Computed values

formula	system	theory	remark	quadrupole coupling C_Q of ⁶⁷Zn [MHz]	field-gradient asymmetry η
amorphous InGaZnO4 of low density (4.75 g/cm³)	Zn atom (bonded to 4 O at 1.90 to 2.06 Å), defect-free, quenched sample 4	DFT (r2SCAN)	such values missed their lab check; a learned potential made the glass	35.3	0.34